Simulation summary

Crystal & Symmetry & System & Functional & Remark & Result \\
\hline
Ru$_5$Cr$_8$ & - & (10$\bar{1}$1)-cut slab, t ≈ 8 Å, outermost Cr atoms replaced with Ta & PBEsol & - & work function 4.31 eV \\
InAuNi$_2$Sb & P3m1, #156 & - & HSE06 & - & density of states within about 0.4 eV of the Fermi level 0.331 states/eV per atom \\
Fe$_{10}$Cr$_3$V & Amm2, #38 & - & r2SCAN & doubtful & net moment 1.51 μB/atom \\
ZrN & I4/mmm, #139 & B$_{i}^{0}$, biaxially strained by +1.6% in the (001) plane, supercell of 32 atoms, zirconium-rich & PET-MAD-S 1.6 (machine-learned potential) & - & defect formation energy 3.33 eV \\
Mn$_2$MgP$_2$O$_8$F$_2$ & P$\bar{1}$, #2 & - & r2SCAN+rVV10 & - & largest spin moment on one atom 3.472 μB \\
La2RhSe & R-3m & - & PBEsol & - & bulk modulus 73 GPa \\
wolframite-type MoMgO$_4$ & P2/c, #13 & Cd$_{Mo}$, substitution level 1/4 & r2SCAN & - & net spin moment of the cell 4 μB; largest spin moment on one atom 0.895 μB \\
Ru$_6$YP$_4$ & P$\bar{6}$m2, #187 & V$_{P}^{0}$ (9-fold site), supercell size: 33 atoms & HSE12s & - & density of states within about 0.4 eV of the Fermi level 0.459 states/eV per atom \\
InZnAg & P3m1, #156 & Sn$_{In}$, substitution level 1/9 & r2SCAN & - & lattice constant a 3.148 Å; lattice constant c 6.695 Å; change in volume per atom 0.775 % \\
Zn$_3$Mn$_2$MgSe$_6$ & P$\bar{6}$2m, #189 & - & SevenNet-0 (machine-learned potential) & - & highest zone-centre vibration of the computed cell 262.8 cm⁻¹ \\
Mg3PdGa2Al3 & P-62m & - & PBEsol & - & bulk modulus 69 GPa \\
Mg$_2$SiO$_4$ & P$\bar{3}$m1, #164 & Mo$_{Si}$, substitution level 1/6 & r2SCAN & - & lattice constant a 5.944 Å; lattice constant c 4.861 Å; mean distance from the doped site to its 4 nearest neighbours 1.920 Å; change in volume per atom 1.923 % \\
Zr$_2$Hf$_2$Se$_4$Te$_3$S & Cm, #8 & - & PET-MAD-S 1.6 (machine-learned potential) & doubtful: it includes the strain energy of another functional's geometry & energy of formation -1.39 eV/atom \\
Pt$_5$Se$_9$Te & P3m1, #156 & - & r2SCAN+D3(BJ) & - & density of states within about 0.4 eV of the Fermi level 0.252 states/eV per atom \\
PtIr$_2$(0001) surface & P$\bar{3}$m1, #164 & 6.7 Å thick film & rev-vdW-DF2 & - & density of states within about 0.2 eV of the Fermi level 1.714 states/eV per atom \\
Sn$_2$Fe$_3$Ge & P6/mmm, #191 & In$_{Ge}$, substitution level 1/6 & r2SCAN & not the ground state & substitution energy -0.07 eV \\
TiNi5 & Cmmm & (010) surface, 5.3 Å film & MS-PBEl & - & density of states within about 0.2 eV of the Fermi level 1.134 states/eV per atom \\
HfMgAs$_2$ & R3m, #160 & Bi$_{As}$ (site 1 of 2), substitution level 1/32 & MS1 & - & density of states within about 0.4 eV of the Fermi level 0.236 states/eV per atom \\
In$_6$P$_5$As(100) surface & C2, #5 & 12.5 Å thick film & HSE06 & - & calculated smallest direct gap 1.629 eV \\
AlPd$_2$ScSr(100) surface & I$\bar{4}$m2, #119 & 8.5 Å thick film & PBEsol & - & calculated band gap 0.00 eV \\
Al$_4$Ga$_3$AgCa$_2$ & C222, #21 & - & LDA & - & density of states within about 0.4 eV of the Fermi level 0.286 states/eV per atom \\
CuSr$_2$(101) surface & I4/mcm, #140 & 12.9 Å thick film & r2SCAN+SOC & doubtful: it includes the strain energy of another functional's geometry & surface energy 0.39 J/m2 \\
V2ZnN & R-3m & neutral V-on-Zn antisite, 28-atom cell & WC & - & density of states within about 0.4 eV of the Fermi level 0.624 states/eV per atom \\
KIn2ClBr2 & I4/mmm & - & HSE06 & - & calculated widest gap near the Fermi level 2.252 eV; calculated gap between filled and empty levels 2.252 eV \\
SnZnSc(100) surface & Pnma, #62 & 13.3 Å thick film & PBEsol & - & surface energy 1.35 J/m2 \\
PtRhMnMg & F$\bar{4}$3m, #216 & - & r2SCAN & doubtful: it includes the strain energy of another functional's geometry & energy of formation -0.67 eV/atom \\
AgBaO$_2$ & P4/mmm, #123 & Ag$_{Ba}^{0}$, supercell size: 32 atoms & WC & - & density of states within about 0.4 eV of the Fermi level 0.616 states/eV per atom \\
La$_5$Ca & P4/mmm, #123 & Hf$_{Ca}$, substitution level 1/4 & r2SCAN+SOC & - & density of states within about 0.4 eV of the Fermi level 1.406 states/eV per atom \\
SnGeS$_2$ & P2$_1$/c, #14 & - & HSE06 & - & calculated band gap 1.52 eV \\
WNb$_3$S$_8$ & Cm, #8 & Ta$_{Nb}$ (site 3 of 3), substitution level 1/12 & r2SCAN+rVV10 & doubtful: the cells may differ in a second way, such as a distortion that only some of them made, so their differences needn't come from the stated change & density of states within about 0.4 eV of the Fermi level 0.491 states/eV per atom \\
ZnCdS$_2$ & Cm, #8 & - & r2SCAN & - & lattice constant a 13.17 Å; lattice constant b 3.953 Å; lattice constant c 6.944 Å \\
BeLiAs & P6$_3$mc, #186 & - & MACE-MPA-0 (machine-learned potential) & - & energy of formation -0.45 eV/atom \\